DFT results

Formula; Case; Theory; Remark; log10 k_ads→TS (k in s⁻¹) at 100 °C; log10 k_ads→TS (k in s⁻¹) at 200 °C; log10 k_ads→TS (k in s⁻¹) at 300 °C; log10 k_ads→TS (k in s⁻¹) at 400 °C
hydroxylated α-cristobalite SiO2(101) with 4.9 single silanols per nm²; "reaction O-Fe(iPr-amd)* + H2O + H2O → O-Fe(OH)* + HiPr-amd + H2O (co-reactant's ligand exchange; following O-H* + Fe(iPr-amd)2 → O-Fe(iPr-amd)* + HiPr-amd; the grafted Fe is bonded to one O and one OH of the surface; iPr-amd = N,N'-diisopropylacetamidinato), periodic surface cell, 1.63 nm²"; transition-state theory on ωB97M-V//r2SCAN+rVV10; "r2SCAN+rVV10 missed its lab check on barriers; the products lie above the transition state"; 8.8; 9.4; 9.8; 10.1